Computed values

compound & symmetry & method & remark & energy of formation [eV per atom] \\
\hline
LaNbO4 & Pmn21 & PBE+rVV10L & doubtful: it includes the strain energy of another functional's geometry & -2.90 \\
NiMo2 & P-3m1 & DFT (PBEsol) & - & 0.26 \\
SnC2O6 & C2 & MACE-MPA-0 (machine-learned potential) & - & -1.20 \\
Ti2S3Se & P3m1 & optB88-vdW & doubtful: it includes the strain energy of another functional's geometry & -1.47 \\